| Crystal | Symmetry | Case | Method | Remark | Result |
|---|---|---|---|---|---|
| ZrSiO4 | I4_1/amd, #141 | nickel interstitial (Ni_i) | r2SCAN with HSE06 band edges | a lower state may be missing | zero-phonon energy for hole capture at a centre of charge +1 3.34 eV; Franck–Condon relaxation energy on hole trapping by the +1 charge state 1.32 eV; avg. phonon energy (h⁺ capture at q = +1) 59 meV; HR factor S, lower limit (h⁺ capture, charge state +1) 22.3; classical activation energy for non-radiative capture of a hole by the defect with charge +1 0.78 eV; FWHM at room temperature of the luminescence from hole capture by a centre of charge +1 0.73 eV |
| Ga3AlP4 | P-43m | W on Ga's site, an ordered alloy | hybrid DFT (HSE06) | - | zero-phonon energy for hole capture at a centre of charge 0 1.17 eV; Franck–Condon relaxation energy on hole trapping by the 0 charge state 0.10 eV; free-to-bound emission peak (radiative hole capture, initial q = 0) 1.07 eV; FWHM at room temperature of the luminescence from hole capture by a centre of charge 0 0.17 eV |